| Compound | Space group | System | Functional | E_ads(H2O, molecular) (MLIP energies and geometries) [eV] |
|---|---|---|---|---|
| FeCr(PO4)2(11-2) surface | C2/m, No. 12 | - | PET-MAD | -1.07 |
| V16Cd8C11 | R-3m | (0001) surface | PET-MAD | -0.35 |